Task: estimate the BEEF-vdW result for the (100) surface of LaPdNiSb2 (P4/nmm) (6.8 Å film) (remark: doubtful).
Answer: DOS within ~0.2 eV of EF 0.589 states/eV per atom